compound; symmetry; system; functional; result
Co5Pt2Rh; P3m1, No. 156; -; MACE-MPA-0 (machine-learned potential); lowest optical phonon at the zone centre (negative if imaginary) 23.80 cm⁻¹
MnFe4Pt4Ni; P4mm; -; PET-OMat-S (machine-learned potential); "elastic constant C44 102.8 GPa; Poisson's ratio (Hill average) 0.307; longitudinal speed of sound in a polycrystal 4.649 km/s; transverse speed of sound in a polycrystal 2.451 km/s; elastic Debye temperature 341.4 K"
Al3CNP2Si; Pm, No. 6; -; DFT (PBEsol); volume 14.6 Å³/atom
Cs3FH2; Cmcm, No. 63; -; DFT-LDA; calculated smallest direct gap 2.351 eV
Ge4SSe3; Pm, No. 6; +2% uniaxial strain along [010], other dimensions held; rev-vdW-DF2; calculated smallest direct gap 0.960 eV
CuMg2S4Sc; I-42m, No. 121; -; MACE-MPA-0 (machine-learned potential); "shear modulus (Hill average) 16.60 GPa; Young's modulus (Hill average) 45.54 GPa; elastic constant C11 69.78 GPa; elastic constant C12 51.22 GPa; elastic constant C13 53.53 GPa; elastic constant C33 76.84 GPa"
CrPbRh2; I4/mmm, No. 139; +2% biaxial strain in the (001) plane; revTPSS; volume 15.8 Å³/atom
Zn3PbHg2S6; P1; -; r2SCAN meta-GGA; electron effective mass 0.27 m_e